DFT results

| Compound | Functional | Relaxation energy for the first trapped electron [eV] | First-electron optical trap depth [eV] | Eb [eV] |
|---|---|---|---|---|
| fourfold-coordinated vacancy in ZrO2 at Δμ(O) = −2 eV | HSE06 hybrid DFT | 1.18 | 3.24 | 0.000 |
| 3-fold coordinated VO with a neighboring Ti atom in HfO2 for Δμ(O) = −4 eV | HSE06 hybrid DFT | 1.05 | 3.53 | 0.527 |